A 2D sheet of Pt3SSe4Te was studied in GGA-PBEsol (remark: doubtful), where its ionisation energy equals 5.66 eV.
Na2KVF6 in Fm-3m was studied in GGA-PBEsol, where its average volume per atom equals 16.4 A^3/atom.
Hf3CN in R-3 was studied in GGA-PBEsol (remark: doubtful), where its formation energy equals -1.18 eV per atom.
Within PET-OMat-S (machine-learned potential), GeSiV in F222 is found to have a frequency of the lowest Γ-point optical mode (negative values denote imaginary frequencies) of 129.2 cm-1.
A sheet of TiSe2 was studied in GFN1-xTB (tight binding), where its average in-plane Young's modulus of the sheet equals 34.73 N/m.
Within GGA-PBEsol, Mg2O6SiTi in Cm is found to have a computed E_g^dir of 3.772 eV.
In2TeS in Fmmm (+1% biaxial strain in the (010) plane) was studied in r2SCAN meta-GGA, where its longest center-to-vertex distance in the Te coordination polyhedron equals 2.822 Å and its strain component in the direction normal to (010) equals -0.679 %.
Within r2SCAN meta-GGA, GeO4Si in P2/c ((001) biaxial strain, ε = +1%) is found to have a computed E_g^dir of 3.463 eV.